Simulation summary

At the r2SCAN level, a titanium-on-vanadium substitution in Rb2VMnF6 (#225) (1 in 4) shows an a-axis lattice constant of 8.416 Å, a mean distance between the dopant and its 6 nearest neighbours of 2.104 Å and a lattice volume change on a per-atom basis of 0.546 %.

According to HSE06, the (100) face of CaFeSn3 (#107) (9.4 Å film) has a calculated electronic band gap of 0.00 eV.